At the LDA level, the Ta2NbRu(110) surface (space group Fm-3m) (13.5 Å film) (remark: doubtful: it includes the strain energy of another functional's geometry) shows a surface energy γ of 2.89 J/m².